Na2Cr2SnSe6 (C2/m) by r²SCAN => modulus of the chromium nuclear quadrupole coupling e²Qq/h 1.20 MHz, highest NQR transition frequency for Cr 0.609 MHz, electric field gradient V_zz at Sn -4.74 ×10²¹ V/m², η_Q(Sn) 0.13
Nb2VAlB8 (P6/mmm) by r²SCAN => elastic shear modulus 189 GPa, Young's modulus E 455 GPa, Poisson ratio 0.21, D_calc 5.57 g cm⁻³, bulk modulus 255 GPa, universal elastic anisotropy index 0.62
CsLiIn2Cl8 (R-3) by r2SCAN+rVV10 => ΔH_f -1.7 eV atom⁻¹
KAg2YF6 (R3) by r²SCAN => CBM effective mass 0.59 m0
La2Pd4GeSi3 (P-4m2) by r²SCAN => NN Pd–Si separation 2.46 angstrom, NN Pd–Ge separation 2.51 angstrom, NN La–Ge separation 3.26 angstrom
BaCuO2Br (Cmcm) by r2SCAN shifted to the HSE06 gap => refractive index n_a at 589 nm 2.08, index of refraction for b-polarized light (589 nm) 1.75, refractive index along the c axis at 589 nm 2.23
Ac4SbBr5 (C2/m) by r2SCAN+rVV10 => magnetization M 0.0 μ_B/atom
Mg5Pd2Sn2 (Cmce) by r²SCAN => reflectance at a wavelength of 450 nm 69 %, reflectance at a wavelength of 550 nm 69 %, reflectance at a wavelength of 633 nm 74 %, reflectance at a wavelength of 650 nm 75 %
La3IrS2 (Immm) by HSE06 => calculated bandgap 0.0 eV
La2MgAlN (P4/mmm) by r²SCAN => NN Mg–N separation 2.19 angstrom, NN La–N separation 2.57 angstrom, NN La–Al separation 3.38 angstrom
PbSnAt4 (P2/m) by r2SCAN+rVV10 => electron effective mass parallel to the layers 0.18 m0, m_e* (DOS) 0.24 m0, effective conduction band density of states (300 K) 2.9e+18 cm⁻³, energy difference between the first and second conduction bands 0.94 eV, hole mass 0.68 m0, in-plane hole effective mass 0.90 m0
EuNiAl4Si2 (P4/mmm) by r²SCAN => Bader volume averaged over Eu sites 18.9 Å^3, Bader volume averaged over Ni sites 30.5 Å^3, Bader volume averaged over Al sites 8.3 Å^3, Bader volume averaged over Si sites 27.3 Å^3